Simulation summary

HgZnRb2F6 (Fm-3m) | PET-MAD-S 1.6 (machine-learned potential) | volume 16.0 Å³ per atom